Calculated properties

GaAlPAs in R3m
functional: PBEsol+D3
V/N: 21 A^3/atom

TaNbC2 in P-6m2, No. 187
functional: SevenNet-0 (machine-learned potential)
V/N: 13 A^3/atom